Task: estimate the HSE06 result for VTa2TiC2 in Pm, #6.
Answer: density of states within about 0.2 eV of the Fermi energy 0.271 states/eV per atom